crystal	symmetry	case	theory	remark	result
ScCuSn	P63mc	-	optB86b-vdW	-	magnetic moment 0.00 μB/atom
Ca2Be(BO3)2	C2	-	r2SCAN+rVV10	-	bulk modulus 84 GPa
FeV2S4	C2/m	-	r2SCAN meta-GGA	-	formation energy -1.03 eV/atom
AgAuF6	Ia-3	-	r2SCAN+rVV10	-	density 6.74 g/cm³; energy above competing phases -3 meV/atom; cohesive energy 2.75 eV/atom
CaMoN2	P63/mmc	-	r2SCAN meta-GGA	-	density 6.07 g/cm³; energy above competing phases -93 meV/atom; cohesive energy 5.41 eV/atom
AgAlTe2	I-42d	-	r2SCAN, on the structure from r2SCAN+rVV10, of the electrons alone	-	refractive index in r2SCAN 2.760; birefringence in r2SCAN 0.032
NaCeTi2O6	Pmc21	-	DFT (PBE)	-	largest atomic moment 0.69 μB; magnetisation 0.00 T; size of the spin polarisation at Fermi level 0.0 %; lead of parallel spins over the best other order -4 meV per magnetic atom
cobalt metaborate (CoB2O4)	I-42d	double counting: following, kelvin: 600	PBEsol+DMFT at 600 K	-	magnetic ions' share of the states at the poorer edge of the gap by DMFT, taken as 0 if there is no gap or a wide band sets it 85 %; mean lasting moment of the Co atoms by DMFT 2.9 μB
Na2MgV4O12	R3	-	a learned potential, on a structure that the potential relaxed and DFT didn't	-	volume by a learned potential, on a structure that it relaxed and DFT didn't 10.78 Å³ per atom; formation energy by a learned potential, on a structure that it relaxed and DFT didn't -2.372 eV per atom; energy above rivals by a learned potential, on a structure that it relaxed and DFT didn't 115 meV per atom
RbTiCl3	P63/mmc	-	r2SCAN+rVV10	-	largest atomic moment 1.33 μB; lead of parallel spins over the best other order -122 meV per magnetic atom
Li13Co6RuO20	P1	-	r2SCAN+U	-	density 4.42 g/cm³; energy above competing phases 22 meV/atom
Rb2ZnFe2S4	P42/nnm	-	a study of an altermagnet's splitting in HSE06 (with r2SCAN's k-mesh correction)	from a coarse k-mesh	mean altermagnetic splitting in HSE06 0.126 eV